Computed values

Q: What does rVV10 give for BiSbTe₂I₂ in Pm?
A: The formation enthalpy is -0.5 eV atom⁻¹.

Q: What does LAK give for KLi₂SeCl in I4mm?
A: The formation enthalpy is -1.7 eV atom⁻¹.

Q: What does DFT-r2SCAN give for LiIrBiAsO₆ in R3?
A: The formation enthalpy is -1.3 eV atom⁻¹.

Q: What does PET-OMat-S (machine-learned potential) give for Hf₂Cr₃Mn in R3̄m?
A: The formation enthalpy is -0.2 eV atom⁻¹.

Q: What does DFT (LDA) give for MgCdHg₂Se₄ in Cm?
A: The formation enthalpy is -0.5 eV atom⁻¹.

Q: What does PET-MAD-S 1.6+D3(BJ) (machine-learned potential) give for Sc₃Se₂SF₃ in R32?
A: The formation enthalpy is -2.9 eV atom⁻¹.

Task: estimate the DFT (LDA) result for Bi₂Te₅ in C2/m.
Answer: formation enthalpy 0.0 eV atom⁻¹

Q: What does DFT-r2SCAN give for NaRhTe₂ in R3̄m?
A: The formation enthalpy is -0.7 eV atom⁻¹.